Within DFT (r2SCAN), a P_Ru substitutional defect at the Σ7 (321)[$\bar{1}$11] symmetric tilt GB in RuAl (CsCl type) (Ru substitutional site, 1.3 Å off the boundary plane, 1 solute/1.00 nm²) (remark: not checked against measurements; the solute relaxes over 1 Å off that site) is found to have an E$_{seg}$ relative to a substitutional site in bulk RuAl (negative if bound) of -1.01 eV.